Computed values

compound  symmetry  case  theory  remark  ionization energy [eV]  expt.
HgZnSeTe  P3m1  (11-20) surface, 6.5 Å film  vdW-DF-cx  -  5.59  -
In4GaBi5  I-4m2  (100) surface, 9.6 Å film  r2SCAN meta-GGA  -  4.29  -
wurtzite AlP  P6_3mc, No. 186  (10-10) surface, 16.7 Å thin film  LAK  -  6.11  -
rutile-type MgH2  -  (100) surface, 11.3 Å thin film  HSE06@PBE  -  6.83  -
Zr3HfSe8  Pmm2, No. 25  2D form, layer count 2  HSE06@PBE  doubtful  6.31  -
AgCuS  Cmcm, No. 63  (010) surface, 6.7 Å thin film  HSE06 hybrid DFT  -  5.65  -
cubic CdS  F-43m, No. 216  (110) surface, 10.3 Å thin film  WC  -  6.01  CdS (phase not stated): ionisation energy = 6.7 eV (single crystal, (110) face, 1x1 surface)
TiSi3C4  P3m1, No. 156  (11-20) surface, 7.8 Å thin film  DFT (PBEsol)  -  4.89  -
ferroelectric NaNO2  -  (100) surface, 8.9 Å thin film  DFT (PBEsol)  -  5.40  -
wurtzite CdSe  P6_3mc, No. 186  (10-10) surface, 3.8 Å thin film  r2SCAN meta-GGA  -  5.82  CdSe (wurtzite, P63mc): ionisation energy = 6.62 eV (photothreshold)
MgZnO2  P3m1, No. 156  (11-20) surface, 8.2 Å thin film  HSE06@PBE  -  7.23  -
ZnWO4  C2/c, No. 15  2D form, layer count 3  r2SCAN+rVV10  -  7.91  -